Simulation summary

We ran PBEsol, for the best-conducting or the mean polarisation on Mg₂ZnGa (#225) (wavelength: 800, thickness: 10) and found that its energy of the lowest-lying plasmon mode for the most conducting or the mean polarization is 12.33 eV.
We ran r2SCAN, for the best-conducting or the mean polarisation on Hf2V3Os (P63/mmc) and found that its energy of the lowest-lying plasmon mode for the most conducting or the mean polarization is 19.98 eV.
We ran r2SCAN, for the best-conducting or the mean polarisation on CsZr₂Te₆ (#71) (wavelength: 633, thickness: 10) and found that its energy of the lowest-lying plasmon mode for the most conducting or the mean polarization is 12.42 eV and its interband onset energy (interband ε₂ = 1, best-conducting or average polarisation) is 0.84 eV.
When Mg₃Au₂ (#127) is calculated with r2SCAN, for the best-conducting or the mean polarisation, the energy of the lowest-lying plasmon mode for the most conducting or the mean polarization is 8.50 eV.
When Ca₃PbSn₂ (#123) is calculated with r2SCAN, for the best-conducting or the mean polarisation (remark: above a zero of ε1 at 2.63 eV that is too damped to count), the energy of the lowest-lying plasmon mode for the most conducting or the mean polarization is 12.01 eV.
When YScSe₂ (#160) is calculated with r2SCAN, for the best-conducting or the mean polarisation, the energy of the lowest-lying plasmon mode for the most conducting or the mean polarization is 17.70 eV.
When K₃Cu₄S₄ (#10) is calculated with r2SCAN+rVV10, for the best-conducting or the mean polarisation, the energy of the lowest-lying plasmon mode for the most conducting or the mean polarization is 1.61 eV.
When S phase (MgCuAl₂) is calculated with r2SCAN, for the best-conducting or the mean polarisation, the energy of the lowest-lying plasmon mode for the most conducting or the mean polarization is 14.84 eV.
We ran r2SCAN, for the best-conducting or the mean polarisation on RhIrO4 (P2/c) (remark: above a zero of ε1 at 1.01 eV that is too damped to count) and found that its energy of the lowest-lying plasmon mode for the most conducting or the mean polarization is 7.53 eV.
We ran r2SCAN, for the best-conducting or the mean polarisation on Lu2Au (Pnma) and found that its energy of the lowest-lying plasmon mode for the most conducting or the mean polarization is 13.94 eV.
When Y4CdTe3 (Pm-3m) is calculated with r2SCAN+rVV10, for the best-conducting or the mean polarisation, the energy of the lowest-lying plasmon mode for the most conducting or the mean polarization is 15.59 eV.
We ran PBEsol, for the best-conducting or the mean polarisation on CaIr₂Si₂ (#139) (wavelength: 800, thickness: 10) (remark: above a zero of ε1 at 2.11 eV that is too damped to count) and found that its energy of the lowest-lying plasmon mode for the most conducting or the mean polarization is 17.65 eV.
We ran r2SCAN, for the best-conducting or the mean polarisation on ThBeAlC₂ (#156) (wavelength: 633, thickness: 10) and found that its energy of the lowest-lying plasmon mode for the most conducting or the mean polarization is 16.56 eV and its interband onset energy (interband ε₂ = 1, best-conducting or average polarisation) is 0.78 eV.
We ran r2SCAN, for the best-conducting or the mean polarisation on BaMgGa₃ (#119) (remark: above a zero of ε1 at 1.10 eV that is too damped to count) and found that its energy of the lowest-lying plasmon mode for the most conducting or the mean polarization is 11.69 eV.
We ran PBE, for the best-conducting or the mean polarisation on Ca₂AuIn (#225) (wavelength: 633, thickness: 10) and found that its energy of the lowest-lying plasmon mode for the most conducting or the mean polarization is 10.12 eV.
We ran PBE, for the best-conducting or the mean polarisation on Li₂Pd₂Sb (#166) (wavelength: 633, thickness: 10) and found that its energy of the lowest-lying plasmon mode for the most conducting or the mean polarization is 13.25 eV.
When BaAu₂Bi₂ (#129) is calculated with r2SCAN+rVV10, for the best-conducting or the mean polarisation, the energy of the lowest-lying plasmon mode for the most conducting or the mean polarization is 10.59 eV.
We ran PBEsol, for the best-conducting or the mean polarisation on MgPdCd (#129) (wavelength: 800, thickness: 10) and found that its energy of the lowest-lying plasmon mode for the most conducting or the mean polarization is 7.95 eV.
We ran r2SCAN, for the best-conducting or the mean polarisation on Bi₂SnTe₂ (#139) and found that its energy of the lowest-lying plasmon mode for the most conducting or the mean polarization is 5.56 eV.
We ran r2SCAN+rVV10, for the best-conducting or the mean polarisation on CaN₂ (#15) and found that its energy of the lowest-lying plasmon mode for the most conducting or the mean polarization is 3.80 eV.
When Ca₃Tl₅Sb (#193) is calculated with r2SCAN, for the best-conducting or the mean polarisation, the energy of the lowest-lying plasmon mode for the most conducting or the mean polarization is 10.93 eV.
We ran r2SCAN, for the best-conducting or the mean polarisation on Li₂BaPt (#59) (remark: above a zero of ε1 at 0.39 eV that is too damped to count) and found that its energy of the lowest-lying plasmon mode for the most conducting or the mean polarization is 7.02 eV.
We ran r2SCAN+rVV10, for the best-conducting or the mean polarisation on CsPb3Sn2 (P-3m1) and found that its energy of the lowest-lying plasmon mode for the most conducting or the mean polarization is 9.95 eV.
When Tl2Te4Br (Cmmm) is calculated with r2SCAN+rVV10, for the best-conducting or the mean polarisation, the energy of the lowest-lying plasmon mode for the most conducting or the mean polarization is 3.84 eV.
We ran r2SCAN, for the best-conducting or the mean polarisation on YCuSi2 (Cmcm) and found that its energy of the lowest-lying plasmon mode for the most conducting or the mean polarization is 16.47 eV.
When PdAsS (Pmn21) is calculated with r2SCAN, for the best-conducting or the mean polarisation, the energy of the lowest-lying plasmon mode for the most conducting or the mean polarization is 19.77 eV.
When Li₂RhPb (#216) is calculated with r2SCAN, for the best-conducting or the mean polarisation (remark: above a zero of ε1 at 3.61 eV that is too damped to count), the energy of the lowest-lying plasmon mode for the most conducting or the mean polarization is 12.56 eV.
We ran r2SCAN, for the best-conducting or the mean polarisation on ScZrP (#62) (remark: above a zero of ε1 at 0.58 eV that is too damped to count) and found that its energy of the lowest-lying plasmon mode for the most conducting or the mean polarization is 17.41 eV.
When CaPd₃P (#129) is calculated with r2SCAN, for the best-conducting or the mean polarisation, the energy of the lowest-lying plasmon mode for the most conducting or the mean polarization is 12.38 eV.
We ran r2SCAN, for the best-conducting or the mean polarisation on RuIrP (#216) and found that its energy of the lowest-lying plasmon mode for the most conducting or the mean polarization is 22.32 eV.
We ran PBEsol, for the best-conducting or the mean polarisation on PdTlPb (#216) (wavelength: 633, thickness: 10) and found that its energy of the lowest-lying plasmon mode for the most conducting or the mean polarization is 11.08 eV.
We ran PBEsol, for the best-conducting or the mean polarisation on SrHgTl₂ (#123) (wavelength: 532, thickness: 10) and found that its energy of the lowest-lying plasmon mode for the most conducting or the mean polarization is 9.54 eV.